Simulation summary

orthorhombic Cu₂TiZr [Pmma] was studied in PET-OMat-S (machine-learned potential), where its lowest optical phonon at the zone centre (negative if imaginary) equals 45.82 cm⁻¹.

Within MACE-MPA-0 (machine-learned potential), rhombohedral Cd₇S₂Se₅ [R3̄m] is found to have a lowest optical phonon at the zone centre (negative if imaginary) of 23.53 cm⁻¹.